- hexagonal Hf(10$\bar{1}$0) on orthorhombic MgSiN$_{2}$(100): r2SCAN+rVV10 with HSE06 band edges (remark: this method failed a lab check: a barrier's change between two metals on one substrate) n-type Schottky barrier 2.76 eV, p-type Schottky barrier 2.83 eV
- tetragonal CuMnAs(100) on orthorhombic Cu$_{3}$AsS$_{4}$(010): r2SCAN+rVV10 with HSE06 band edges (remark: this method failed a lab check: a barrier's change between two metals on one substrate) n-type Schottky barrier 0.326 eV, p-type Schottky barrier 0.643 eV
- rhombohedral Ti$_{8}$C$_{5}$(01$\bar{1}$2) on cubic MgO(100), fit 2: r2SCAN+rVV10 with HSE06 band edges (remark: this method failed a lab check: a barrier's change between two metals on one substrate) n-type Schottky barrier 2.98 eV, p-type Schottky barrier 3.71 eV
- Fm-3m Pt(111) on P-62m CaAgP(10-10): r2SCAN+rVV10 with HSE06 band edges (remark: this method failed a lab check: a barrier's change between two metals on one substrate) n-type Schottky barrier 0.0397 eV, p-type Schottky barrier 0.102 eV
- monolayer WSi$_{2}$N$_{4}$ contacted by Ti$_{3}$C$_{2}$Cl$_{2}$: r2SCAN+rVV10 with HSE06 band edges (remark: this method failed a lab check: a barrier's change between two contacts, against spectra) n-type Schottky barrier 1.88 eV, p-type Schottky barrier 0.818 eV
- Sb(0001) coating on Ta$_{2}$O$_{5}$(111): r2SCAN+rVV10 with HSE06 band edges n-type Schottky barrier 1.47 eV
- monolayer WSi$_{2}$N$_{4}$ contacted by Rh(100): r2SCAN+rVV10 with HSE06 band edges (remark: this method failed a lab check: a barrier's change between two contacts, against spectra) n-type Schottky barrier 1.03 eV, p-type Schottky barrier 1.66 eV
- hexagonal Ti$_{3}$AlC$_{2}$(0001) on cubic CaS(100): r2SCAN+rVV10 with HSE06 band edges (remark: this method failed a lab check: a barrier's change between two metals on one substrate) n-type Schottky barrier 0.165 eV, p-type Schottky barrier 3.23 eV
- P63/mmc Ti(0001) on Fm-3m Li3Sb(111): r2SCAN+rVV10 with HSE06 band edges (remark: this method failed a lab check: a barrier's change between two metals on one substrate) n-type Schottky barrier 0.153 eV, p-type Schottky barrier 0.875 eV
- Imm2 Cu2GeTe3(010) on Pnma P2O5(100): r2SCAN+rVV10 with HSE06 band edges (remark: this method failed a lab check: a barrier's change between two metals on one substrate) n-type Schottky barrier 1.40 eV, p-type Schottky barrier 6.21 eV
- hexagonal Ti(10$\bar{1}$1) on tetragonal AlGaAs$_{2}$(100) [zincblende (110)]: r2SCAN+rVV10 with HSE06 band edges (remark: this method failed a lab check: a barrier's change between two metals on one substrate) n-type Schottky barrier 0.712 eV, p-type Schottky barrier 1.04 eV
- P-6m2 WN(0001) on R-3c Al2O3(11-23), fit 3: r2SCAN+rVV10 with HSE06 band edges (remark: this method failed a lab check: a barrier's change between two metals on one substrate) n-type Schottky barrier 3.72 eV, p-type Schottky barrier 4.48 eV
- Ni(001) coating on LiNbO$_{3}$(11$\bar{2}$0): r2SCAN+rVV10 with HSE06 band edges n-type Schottky barrier 1.27 eV
- tetragonal In(101) on orthorhombic Ag$_{2}$SO$_{4}$(001): r2SCAN+rVV10 with HSE06 band edges (remark: this method failed a lab check: a barrier's change between two metals on one substrate) n-type Schottky barrier 1.00 eV, p-type Schottky barrier 2.16 eV
- I4/mmm Hf3Te2(001) on Fm-3m NaBr(100): r2SCAN+rVV10 with HSE06 band edges (remark: this method failed a lab check: a barrier's change between two metals on one substrate) n-type Schottky barrier 2.69 eV, p-type Schottky barrier 2.65 eV
- film of Be on ZnS(001): r2SCAN with HSE06 band edges (remark: this method failed a lab check: a barrier's change between two contacts on one III–V crystal; this method failed a lab check: a barrier's change between two nitrides or other such compounds on Si or Ge) n-type Schottky barrier 0.946 eV, p-type Schottky barrier 2.41 eV